{"compound": "t-HfO2", "system": "Cr interstitial defect", "method": "DD-RSH-CAM", "remark": "this charge state isn't settled", "shortest Cr–O separation, defect charge -2 [Å]": 2.03}
{"compound": "TaBr5* → TaBr4* + Br* on H-precovered, Si-terminated TaSi2(10-12) (13.8 H/nm²)", "system": "1.53 nm² surface supercell", "method": "optB88-vdW//rev-vdW-DF2", "remark": "the same calculation in rev-vdW-DF2 missed its lab check on clean surfaces' barriers; any barrier to entering the layer is left out", "Ea,app (from the gas-phase reactant) [eV]": -0.54}
{"compound": "rearranged form of bare monoclinic ZrO2(001)", "system": "recoil ejection of O from the surface, kick along the outward normal to the O atom, which has 3 O-Zr bonds to the surface and lies 1.62 Å below the highest atom, 1.07 nm² cell at 0 K, one trajectory after a recoil of 12.44 eV", "method": "r2SCAN molecular dynamics", "magnetisation integrated within the O's atomic spheres at t = 4.45 fs [μ_B]": 0.00, "magnetisation integrated within the O's atomic spheres at t = 9.11 fs [μ_B]": 0.00, "magnetisation integrated within the O's atomic spheres at t = 13.29 fs [μ_B]": 0.00, "magnetisation integrated within the O's atomic spheres at t = 19.02 fs [μ_B]": 0.38, "magnetisation integrated within the O's atomic spheres at t = 25.66 fs [μ_B]": 0.88, "magnetisation integrated within the O's atomic spheres at t = 31.9 fs [μ_B]": 0.94}
{"compound": "indium gallium oxide (amorphous, 2 In per 1 Ga)", "system": "O atom (bonded to 2 In and 1 Ga; 2.84 Å from the defect) at interstitial H (charge -1; as a hydroxyl; nearest metals Ga at 2.5 Å, In at 2.6 Å, In at 2.7 Å, Ga at 2.8 Å and In at 3.5 Å)", "method": "r²SCAN", "remark": "such values missed their lab check; a learned potential made the glass; it may ionize in a larger cell; metals trap two of the electrons, and in HSE06 such forms are almost never as stable as charge +1", "C_Q (e²qQ/h) of ¹⁷O [MHz]": 5.00, "η (EFG)": 0.75}
{"compound": "product complex of the gas-phase protolysis WH2Cp2 + PH3 → WH2(PH2)Cp + CpH", "system": "singlet state", "method": "ωB97X-D3(BJ)", "distance between the W and C atoms whose bond is broken in the reaction [Å]": 2.25, "Mayer bond order of the reaction's scissile W–C bond": 2.49, "distance between the H and P atoms whose bond is broken in the reaction [Å]": 3.74, "Mayer bond order of the reaction's scissile H–P bond": 0.00, "r(W–P) for the bond made in the reaction [Å]": 2.52, "W-P Mayer bond order (bond formed by the reaction)": 1.00}
{"compound": "bare (11-20) face of 4H-SiC", "system": "surface C atom (bonded to H and 3 Si; level with the adsorbate-free surface's top heavy atom) beside reacted acetylacetone (enol) (split into C5H7O2 (on C and Si) and H (on C)), θ = 0.93 nm⁻²", "method": "r2SCAN on r2SCAN+rVV10 geometries", "remark": "other products may be lower", "net Bader charge of the carbon atom in the ground state [e]": -2.19, "Bader atomic charge q(C) in the core-hole final state, hole charge counted [e]": -2.10}
{"compound": "gallium zinc oxide (amorphous, 2 Ga per 1 Zn)", "system": "Ga atom (bonded to 4 O; 2.36 Å from the defect) at interstitial H (charge -1; as a hydroxyl; nearest metals Ga at 2.4 Å, Ga at 2.6 Å, Ga at 2.9 Å, Zn at 3.0 Å and Ga at 3.1 Å)", "method": "LAK on r2SCAN geometries", "remark": "such values missed their lab check; a learned potential made the glass; metals trap two of the electrons", "NQCC C_Q for Ga-71 [MHz]": 10.7}
{"compound": "Cl/NH-terminated β-Si3N4(0001) (6.0 Cl/nm², 6.0 NH/nm²)", "system": "etch step (*N)SiCl3 + HF(g) → *NH + SiCl3F(g) (HF breaking the last Si-N back bond; once the site has reacted with 2 HCl), 1.50 nm² supercell", "method": "HSE06-D3(BJ)//r2SCAN+rVV10", "remark": "r2SCAN+rVV10 missed its lab check on barriers; a higher saddle may lie on the way; includes the strain of a crowded layer", "barrier height ΔE‡ above the adsorbed pre-reaction complex [eV]": 0.90, "transition-state energy relative to the separated reactants [eV]": 0.69, "energy barrier for the back reaction from the adsorbed product complex [eV]": 2.64, "overall barrier height (greatest energy of any state above any preceding one, desorption steps included) [eV]": 0.90}
{"compound": "HfB2", "space_group": "P6/mmm, no. 191", "system": "substitutional Ag impurity at the Hf site, element-rich limits at μi = μi(pure element) or where a vacancy formation energy reaches zero, other compounds neglected", "method": "RPBE on r2SCAN geometries", "remark": "not checked against measurements; may not be converged with the cell's size", "dissolution energy of Ag from bulk Ag (Hf-rich) [eV]": 5.71, "dissolution energy of Ag from bulk Ag (B-rich) [eV]": 2.78}
{"compound": "the aqueous cleavage of the Si-O bond of Si-OH at a bridgehead of the cage Si(OSiH2O)3SiH (a cluster model of SiO2) by water", "system": "3 further explicit waters, in pure water, associative path", "method": "ωB97M-V/C-PCM//B3LYP-D4", "remark": "this method missed its lab check", "ΔG‡(25 °C, largest rise from reactants or any earlier minimum) [kJ mol⁻¹]": 97.0, "log10 of the Eyring rate constant per bond (s⁻¹) in pure water at 25 °C": -4.2}
{"compound": "α-Al2O3", "space_group": "R-3c, no. 167", "system": "complex of a substitutional Ge impurity at the Al site and a substitutional Ge impurity at the Al site, charge +1, spin 1/2, about C3 symmetry, nucleus: Ge with 6 O at 1.87 to 1.94 Å, part of the defect, 2.84 Å from the atom with the most spin", "method": "HSE", "remark": "this charge is never the stable one; the isotropic part lacks core polarization", "⁷³Ge principal hyperfine coupling constant of smallest magnitude [MHz]": -0.02, "intermediate-magnitude principal value of the ⁷³Ge hyperfine tensor [MHz]": 0.37, "principal component of A(⁷³Ge) with the largest absolute value [MHz]": 0.37}
{"compound": "HfF4(100) slab", "system": "ligand transfer F* + Al(CH3)3 → CH3* + AlF(CH3)2, which hands CH3 to a top Hf atom (originally bonded to 6 F; already with 2 CH3 in place of as many F), surface unit cell of 1.52 nm²", "method": "r2SCAN+rVV10", "remark": "this method missed its lab check on barriers; a higher saddle may lie on the way; a lower path may exist; the barrier may be largely the molecule's release from another site; the saddle covers only part of the step; the saddle may be that of another motion", "barrier height measured from the adsorbed state [eV]": 1.78, "transition-state energy relative to the separated reactants [eV]": 0.37}
{"compound": "gaseous Ti(CH2Ph)Cl2", "system": "name: (benzyl)dichlorotitanium", "method": "ωB97M-V//ωB97X-D3(BJ)", "remark": "not checked against measurements", "AEA [eV]": 1.52}
{"compound": "reaction hfac* → CF2C(O)CHC(CF3)O* + F* on Al/Cu-terminated η2-CuAl(001) (axes b < c < a)", "system": "hfac: hexafluoroacetylacetonate", "method": "r2SCAN+rVV10//rev-vdW-DF2", "remark": "the same calculation in rev-vdW-DF2 missed its lab check; the top lies below the separated reactants or products", "energy barrier for the surface reaction from the adsorbed initial state [eV]": -0.02}
{"compound": "non-crystalline ZrO2 layer over a non-crystalline Al2O3 underlayer", "system": "O atom (bonded to 3 Al at 1.76 to 1.90 Å; 2.6 Å from the defect's centre; 3.0 Å into the amorphous Al2O3 from the interface) at interstitial H (charge -1; 3.1 Å into the amorphous Al2O3 from the interface) in a stack", "method": "PBEsol ΔSCF on HSE06 geometries", "remark": "atoms' shifts narrowly missed their lab check; one small model of the interface; includes a wider rearrangement of the stack", "XPS binding-energy shift of O 1s from the same atom's defect-free value [eV]": -0.63, "O 1s chemical shift due to initial-state effects, relative to the same atom in the defect-free system [eV]": -0.62, "ΔEB^final(O 1s), screening term only, vs. the same atom without the defect [eV]": -0.01}
{"compound": "IrAl3", "space_group": "P6_3/mmc, no. 194", "system": "Na3As-type phase, stretched in the [0001] direction under uniaxial stress conditions", "method": "r²SCAN", "elastic strain energy per atom under a tensile strain of 1% [meV/atom]": 1.7, "elastic strain energy per atom under a tensile strain of 2.5% [meV/atom]": 9.9, "elastic strain energy per atom under a tensile strain of 5% [meV/atom]": 36.9, "elastic strain energy per atom under a tensile strain of 7.5% [meV/atom]": 77.1, "elastic strain energy per atom under a tensile strain of 10% [meV/atom]": 127.4, "elastic strain energy per atom under a tensile strain of 12.5% [meV/atom]": 185.1}